DFT results

## gas-phase reaction InMe2(acac) → InMe(acac) + Me, acac: acetylacetonato
ωB97M(2)//PBE0-D3(BJ) results
remark: not checked against measurements
bond dissociation enthalpy at 298 K: 280.3 kJ/mol

## gas-phase reaction SiF3(OH) → SiF2(OH) + F
ωB97M(2)//PBE0-D3(BJ) results
bond dissociation enthalpy at 298 K: 677.7 kJ/mol

## gas-phase reaction YCp3(AsH3) → YCp3 + AsH3
ωB97M-V//PBE0-D3(BJ) results
remark: not checked against measurements
bond dissociation enthalpy at 298 K: 37.8 kJ/mol
Gibbs energy of reaction at 298 K and 1 bar: -6 kJ/mol
Gibbs energy of reaction at 500 K and 1 bar: -36 kJ/mol
Gibbs energy of reaction at 700 K and 1 bar: -66 kJ/mol

## the gas-phase reaction NbPhF4 → NbF4 + Ph
ωB97M(2)//PBE0-D3(BJ) results
remark: not checked against measurements
bond dissociation enthalpy at 298 K: 283.6 kJ/mol